Computed values

Task: estimate the r²SCAN result for a neutral Fe-on-Ru antisite in RuFeS4 (P2/m) (under +1.5% of biaxial strain in the (010) plane (on the ordered crystal's own axes), 24-atom cell, from the pure elements) (remark: doubtful: it includes the strain energy of another functional's geometry).
Answer: formation energy 0.37 eV

Task: estimate the LDA result for a neutral V$_{O}$ center (next to 2 Zr) in ordered BaZr$_{0.5}$Ti$_{0.5}$O$_3$ (P4mm) (pure-element reservoirs, 40-atom supercell).
Answer: formation energy 7.04 eV

Task: estimate the PET-OMat-S (machine-learned potential) result for a neutral V$_{W}$ center in ZrWC (P3m1) (pure-element reservoirs, 27-atom supercell).
Answer: formation energy 3.45 eV

Task: estimate the PW91 result for a neutral H$_{i}$ center in zincblende Si$_{0.5}$Ge$_{0.5}$ (supercell of 54 atoms, under germanium-rich conditions) (remark: doubtful: it includes the strain energy of another functional's geometry).
Answer: formation energy 1.49 eV

Task: estimate the GGA-PBE result for a neutral Al-on-Sb antisite in Al2PSb (P-4m2) (32-atom cell, from the pure elements).
Answer: formation energy 2.27 eV

Task: estimate the GGA-PBE result for a neutral V$_{Zr}$ center in A15 Zr$_3$Sn (supercell of 32 atoms, under zirconium-rich conditions) (remark: doubtful: it includes the strain energy of another functional's geometry).
Answer: formation energy 1.34 eV

Task: estimate the GGA-PBEsol result for a neutral V$_{Ti}$ center in Nb$_2$Ti$_2$CN$_3$ (Cmmm) (pure-element reservoirs, 32-atom supercell).
Answer: formation energy 3.65 eV

Task: estimate the PET-MAD-S 1.6 (machine-learned potential) result for a neutral V$_{Ga}$ center in zincblende gallium(III) antimonide (supercell of 32 atoms, under antimony-rich conditions).
Answer: formation energy 1.81 eV

Q: What does PET-OMAD-S (machine-learned potential) give for a neutral C$_{i}$ center in TiHfCN (R-3m) (pure-element reservoirs, 32-atom supercell)?
A: The formation energy is 4.63 eV.

Task: estimate the PET-MAD-S 1.6 (machine-learned potential) result for a neutral V$_{Se}$ center (site 3 of 3) in Ta$_2$PdSe$_6$ (C2/m) (pure-element reservoirs, 27-atom supercell) (remark: doubtful: it includes the strain energy of another functional's geometry).
Answer: formation energy 2.43 eV

Q: What does LDA give for a neutral V$_{Li}$ center in lithium hexafluorohafnate (P-31m) (pure-element reservoirs, 27-atom supercell) (remark: doubtful: it includes the strain energy of another functional's geometry)?
A: The formation energy is 7.84 eV.

Q: What does SevenNet-l3i5 (machine-learned potential) give for a neutral V$_{Al}$ center in aluminium niobate (Cmmm) (+2% biaxial strain in the (001) plane ({001} in the parent tetragonal cell), 24-atom supercell, referenced to the pure elements)?
A: The formation energy is 11.08 eV.